Calculated properties

Task: estimate the HSEsol result for the (010) surface of MgHgZnS3 (Imm2) (4.0 Å film).
Answer: E_vac − E_VBM 6.52 eV